Calculated properties

W transport along the (10-11)/[1-210] symmetric tilt grain boundary in hexagonal close-packed Ru / PBEsol (remark: the same calculation in r2SCAN missed its lab check) / migration energy of the W–vacancy pair on Ru sites along [1-210] 2.08 eV / migration energy of the W–vacancy pair on Ru sites along [10-1-2] 2.74 eV